Formula; Symmetry; Case; Method; Remark; Result; experimental value
BiSb3Se3Te3; Cm; isolated sheet, 1L; DFT-r2SCAN; doubtful: it includes the strain energy of another functional's geometry; ΔH_f -0.2 eV/atom; -
CdZnSeTe; P1; Ga(Zn) (next to 1 Se and 3 Te), 1 out of 6; DFT-PBEsol; -; energy of substitution 0.8 eV; -
NiCu4; -; (001) slab, approx. thickness: 11 Å, orientation: {311} (parent cubic basis), substitution: Fe for outermost Cu; DFT-PBE; -; vacuum work function 4.0 eV; -
BiSbSeTe2; C2/m; isolated sheet, 1L; PBE+D4; -; ionization energy 5.2 eV; -
GeBi2Te4; R3m; -; rev-vdW-DF2; -; hole effective mass (harmonic mean over directions) 0.315 m_0; -
ordered W0.5Mo0.5S2; Pm; isolated sheet, 1L; revTPSS; -; electron affinity χ 4.0 eV; -
bromellite (beryllium oxide); -; (10-10) surface plane, 4.7 Å thick; DFT-PBEsol; -; electron affinity χ 1.5 eV; BeO (P63mc): electron affinity 1.5 eV
Heusler TiCo2Sn; Fm-3m; (110) surface, 6.4 Å film; DFT-PBEsol; -; surface energy 1.8 J m-2; -